Computed values

Q: What does EAM (force field) give for TiTaCu2 [Fm-3m]?
A: The shear modulus (VRH average) is 35.61 GPa, the E_Hill is 98.49 GPa, the C11 is 148.1 GPa, the C12 is 136.4 GPa, the C44 is 92.63 GPa and the Poisson's ratio ν_H in the Hill approximation is 0.383.

Task: estimate the PBE+D3(BJ) result for WSTe [P3m1, #156].
Answer: E_f -0.44 eV per atom